According to r2SCAN+rVV10, Ta adatom on a free-standing 1H-WS2 monolayer with a V_S2 column vacancy (top and bottom S of the same column missing) (at the saddle point for penetration through the sheet) has a structural deformation energy of the sheet of 6.08 eV.
At the transition-state theory on HSE06-D3(BJ)//r2SCAN+rVV10 level, the ligand transfer O* + NbCl5 → O-NbCl4* + Cl*, which hands Cl to a top Al atom (originally bonded to 3 O) on bare (0001) face of alpha-phase Al2O3 (1.37 nm^2 surface supercell) (remark: not checked against measurements; a higher saddle may lie on the way) shows a common logarithm of the elementary-step rate constant in s⁻¹ at 150 °C, referenced to the adsorbed state of 11.4, a common logarithm of the elementary-step rate constant in s⁻¹ at 250 °C, referenced to the adsorbed state of 11.7 and a common logarithm of the elementary-step rate constant in s⁻¹ at 350 °C, referenced to the adsorbed state of 11.8.
At the r2SCAN+rVV10 level, the reaction MoCl5 → MoCl4* + Cl* at a full inhibitor layer of aniline (bound by aniline → C6H6N* + ½ H2; 4.3 per nm²) on bare NiAl(110) slab (simulation cell cross-section 0.92 nm²) (remark: not checked against measurements; the inhibitors move aside, over an unknown barrier; the top may be a constrained point on the way into the layer) shows a saddle-point energy relative to the isolated reactants of 1.06 eV.
According to HSE06-D3//r2SCAN+rVV10, HBr adsorbate on a bare β-Si3N4(0001) slab (coverage 0.67 per nm², reacted: split into Br (on Si) and H (on N), 1 Br-H bond opened) (remark: not checked against measurements; the surface is metastable, as it has a lower form; other products may be lower) has a reactive adsorption energy relative to the gas-phase molecule (negative = exothermic) of -3.68 eV.
At the HSE06 ΔSCF on r2SCAN geometries level, an O atom (of a hydroxyl; neighbours Zn at 2.02 Å (which has 4 O), Ga at 2.14 Å (6 O), In at 2.28 Å (5 O); H at 0.972 Å; 0.97 Å from the defect) at interstitial H (charge +1; as a hydroxyl; nearest metals Zn at 2.4 Å, Zn at 2.5 Å, Ga at 2.6 Å, Zn at 2.7 Å and In at 2.7 Å) in In-Ga-Zn oxide (amorphous, 1:3:2 metal atomic ratio) (remark: a learned potential made the glass; without the cell's charged background, about 0.2 eV higher per unit of positive charge) shows an O 1s binding energy relative to the average for oxygen in the defect-free film of 1.51 eV.
According to rev-vdW-DF2//r2SCAN+rVV10, the reaction HfCl4 → HfCl3* + Cl* at a full inhibitor layer of aniline (bound by aniline + OH* → C6H6N* + H2O; 4.2 per nm²), less one molecule per cell, on Cu2O(100) with 5.6 bridging OH per nm² (a model of copper's native oxide) (1.43 nm² cell) (remark: not checked against measurements; a lower path may exist; the top may be a constrained point on the way into the layer) has a saddle-point energy relative to the isolated reactants of -0.37 eV and an inhibitor-induced shift in transition-state energy (inhibited minus uninhibited surface, each at its best site) of 0.44 eV.
At the DFT (LDA) level, polar orthorhombic (Pca21) HfO2 (clamped to the polar phase's (011) plane at 0% biaxial strain, in its own lowest orientation) (remark: not checked against measurements) shows a minimum pseudocubic lattice parameter of 4.977 Å, a pseudocubic lattice parameter bpc, with apc ≤ bpc ≤ cpc of 4.997 Å and a largest pseudocubic lattice parameter of 5.182 Å.
According to r2SCAN ΔSCF on r2SCAN+rVV10 geometries, a surface Ni atom (bonded to 5 Si, and to Al of the adsorbate; 0.1 Å below the adsorbate-free surface's top heavy atom) beside reacted AlMe3 (split into C2H6Al (on Ni and Si) and CH3 (on Si)) on bare, unpassivated NiSi(010) (space group No. 62, Pnma setting, b shortest) (adsorbed at a surface density of 0.89 × 10¹⁴ per cm²) (remark: its lab check passed, but had no case like this; the thin slab distorts; the surface is metastable, as it has a lower form; other products may be lower) has a XPS chemical shift of Ni 2p3/2 from the substrate component of -0.59 eV, a Ni 2p3/2 core-level shift excluding final-state screening, relative to the same line of the substrate of -0.65 eV and a final-state relaxation term in BE(Ni 2p3/2) − BE(substrate Ni 2p3/2) of 0.06 eV.
At the DFT (r2SCAN) level, zinc blende GaN with Zn on 8.33% of the cation sites and Si on 8.33% of the cation sites (stress-free, one quasi-random Ga40Zn4Si4N48 cell) (remark: the same calculation in HSE06 missed its lab check) shows a computed bandgap (counting any defect levels) of 1.73 eV.
At the rev-vdW-DF2//r2SCAN+rVV10 level, EtOH adsorbed on amorphous SiO2 with 2.1 OSiMe3 and 2.1 OH per nm² (molecularly adsorbed at 0.69 per nm²) (remark: not checked against measurements; distant slab atoms move, so it may depend on the cell's size; one small patch, and a learned potential made the glass; the surface is metastable, as it has a lower form) shows an adsorbate binding energy Eb (more negative = stronger binding) of -0.73 eV.
At the r2SCAN-D4//ωB97X-D3(BJ) level, the gas-phase dissociative electron attachment e⁻ + MoCpH2 → MoCpH⁻ + H (remark: not checked against measurements) shows an Eth (thermochemical, 0 K) of 1.82 eV.
According to r2SCAN+rVV10, atomic H adsorbed on a free sheet of graphene (adsorbate surface density 0.77 × 10¹⁸ m⁻²) has a net Bader charge of the adsorbate of 0.04 e, a ΔWF on adsorption of -0.18 eV and a magnitude of the net Hirshfeld spin moment on the adsorbate of 0.05 μ_B.